Simulation summary

DFT (r2SCAN) predicts that the (110) facet of CoRuZrHf [F-43m, No. 216] (9.0 Å thin film) has a specific surface energy of 2.1 J m-2. MS-B86bl predicts that Sc<sub>4</sub>SbTe<sub>3</sub> [C2/m, No. 12] has a density of states within about 0.4 eV of the Fermi energy of 0.659 states/eV per atom. HISS gives cryolite-type sodium hexafluorovanadate(III) a calculated ε(lowest unoccupied) − ε(highest occupied) of 5.313 eV and a maximum site-projected spin moment of 1.664 μB. hybrid DFT (HSE06) gives substitutional Pt on the Rh site in Cu<sub>3</sub>RhZr<sub>4</sub> [R-3m, No. 166] (sublattice concentration 1/4) a density of states within about 0.4 eV of the Fermi energy of 0.644 states/eV per atom. HISS predicts that neutral Te on the Cr site in CrCsTe<sub>2</sub> [R-3m, No. 166] (cell size N<sub>atoms</sub> = 28) has a calculated maximum gap around the Fermi energy of 0.971 eV, a calculated ε(lowest unoccupied) − ε(highest occupied) of 0.000 eV, a total magnetization of the cell of 19 μB and a maximum site-projected spin moment of 3.621 μB. HSE12+SOC gives Al<sub>9</sub>Pt<sub>3</sub>Ir<sub>3</sub>W<sub>5</sub>Mo<sub>4</sub> [P1, No. 1] a calculated electronic band gap of 0.0 eV. DFT (PBEsol) gives the neutral Al vacancy (4-fold site) in Al<sub>3</sub>ZnBa [I4mm, No. 107] (cell size N<sub>atoms</sub> = 45) a density of states within about 0.4 eV of the Fermi energy of 0.366 states/eV per atom. r2SCAN+SOC gives substitutional Hg on the Cu site in Bi<sub>3</sub>Hf<sub>2</sub>Cu [P-4m2, No. 115] (sublattice concentration 1/4) (remark: doubtful: it includes the strain energy of another functional's geometry) a substitution energy E<sub>sub</sub> of -0.3 eV. DFT-LDA predicts that the neutral Pt vacancy (site 4 of 4) in In<sub>2</sub>CuPt<sub>9</sub> [P4/mmm, No. 123] (cell size N<sub>atoms</sub> = 24) has a density of states within about 0.4 eV of the Fermi energy of 0.803 states/eV per atom. vdW-DF-cx gives the (100) facet of GaPd<sub>2</sub>CaGe [P4/nmm, No. 129] (8.3 Å thin film) a work function φ of 3.6 eV. DFT (PBEsol) predicts that Zr5Cu2Al [I4/mmm] has a density of states within about 0.2 eV of the Fermi energy of 0.773 states/eV per atom, a G<sub>H</sub> of 48.45 GPa, a VRH Young's modulus of 127.3 GPa, an elastic constant C<sub>11</sub> of 162.9 GPa, an elastic constant C<sub>12</sub> of 85.00 GPa and an elastic constant C<sub>13</sub> of 92.72 GPa. DFT (r2SCAN) predicts that the (100) facet of CrMo<sub>3</sub>C<sub>4</sub> [Imm2, No. 44] (4.3 Å thin film) has a work function φ of 4.3 eV. DFT (r2SCAN) predicts that substitutional Sb on the Pb site (site 2 of 4) in Pb<sub>8</sub>STe<sub>7</sub> [P-1, No. 2] (sublattice concentration 1/16) (remark: doubtful: the cells may differ in a second way, such as a distortion that only some of them made, so their differences needn't come from the stated change) has a length of lattice vector a of 4.567 angstrom, a cell length b of 7.901 angstrom, a lattice constant c of 15.79 angstrom, a mean dopant–neighbour distance over the 6 closest atoms of 3.151 angstrom and an atomic volume change ΔΩ/Ω<sub>0</sub> of -0.189 %. SevenNet-l3i5+D3(BJ) (machine-learned potential) predicts that SnFeNbLi [F-43m, No. 216] has a polycrystalline longitudinal elastic wave velocity v<sub>l</sub> of 5.388 km/s, a S-wave velocity of the polycrystalline material of 1.755 km/s and a Debye temperature from elastic constants of 242.3 K. hybrid DFT (HSE06) gives the (100) facet of Pt<sub>4</sub>Mo [I4/m, No. 87] (6.2 Å thin film) (remark: doubtful: it includes the strain energy of another functional's geometry) a specific surface energy of 2.8 J m-2. DFT-LDA gives a nanosheet of CaC<sub>12</sub> [P6/mmm, No. 191] (1-layer) a density of states within about 0.2 eV of the Fermi energy of 0.191 states/eV per atom.